Calculated properties

We ran ωB97M-V//r2SCAN+rVV10 on acetylacetone (enol) adsorbed on native oxide of tungsten, modeled as amorphous WO₃ with 4.1 OH per nm² (1.46 nm² cell) (remark: not checked against measurements; one patch of a glass that a learned potential made) and found that its ΔE_ads for the molecularly adsorbed state (negative = stable) is -1.10 eV.

We ran RPBE//r2SCAN+rVV10 on (diethylamino)trimethylsilane adsorbed on bare Mo(110) (1.12 nm² cell) (remark: not checked against measurements) and found that its ΔE_ads for the molecularly adsorbed state (negative = stable) is 0.94 eV.

We ran rev-vdW-DF2//r2SCAN+rVV10 on butanoic acid adsorbed on pristine Cu(111) (0.88 nm² cell) (remark: this method missed its lab check on desorption) and found that its ΔE_ads for the molecularly adsorbed state (negative = stable) is -0.58 eV.

We ran optB88-vdW//r2SCAN+rVV10 on tricarbonyl(trimethylenemethane)ruthenium adsorbed on a full inhibitor layer of butanethiol (bound by BuSH → C4H9* + S* + ½ H2; 2.7 per nm²), less one molecule per cell, on pristine W(110) (1.48 nm² cell) (remark: not checked against measurements; the inhibitors move aside, over an unknown barrier) and found that its ΔE_ads for the molecularly adsorbed state (negative = stable) is -3.47 eV.

We ran HSE06-D3(BJ)//r2SCAN+rVV10 on bis(ethylcyclopentadienyl)ruthenium adsorbed on a full inhibitor layer of bis(dimethylamino)dimethylsilane (bound by SiMe2(NMe2)2 + H* → SiC4H12N* + C2H7N; 1.8 per nm²), less one molecule per cell, on amorphous Al2O3 with 7.2 OH per nm² (1.11 nm² cell) (remark: not checked against measurements; one patch of a glass that a learned potential made; the slab has a lower form) and found that its ΔE_ads for the molecularly adsorbed state (negative = stable) is -1.28 eV.

When RuO4 adsorbed on a full inhibitor layer of pyridine (bound by pyridine → pyridine*; 2.5 per nm²), less one molecule per cell, on pristine Ru(0001) (1.57 nm² cell) is calculated with rev-vdW-DF2//r2SCAN+rVV10 (remark: not checked against measurements), the ΔE_ads for the molecularly adsorbed state (negative = stable) is -4.08 eV.

When Mo(CO)6 adsorbed on a full inhibitor layer of butyltrihydroxysilane (bound by Si(nBu)(OH)3 + H* → SiC4H11O2* + H2O; 2.8 per nm²) on a-SiO₂ slab with 4.1 surface OH per nm² (1.45 nm² cell) is calculated with rev-vdW-DF2//r2SCAN+rVV10 (remark: not checked against measurements; one patch of a glass that a learned potential made; the slab has a lower form), the ΔE_ads for the molecularly adsorbed state (negative = stable) is -0.58 eV.

When Mo(CO)6 adsorbed on a full inhibitor layer of HCOOH (bound by HCOOH + NH2* → CHO2* + NH3; 4.3 per nm²) on NH₂/NH-terminated amorphous Si₃N₄ (4.3 NH₂/nm², 4.3 NH/nm²) (1.16 nm² cell) is calculated with r2SCAN+rVV10 (remark: not checked against measurements; one patch of a glass that a learned potential made; the slab has a lower form), the ΔE_ads for the molecularly adsorbed state (negative = stable) is -0.56 eV.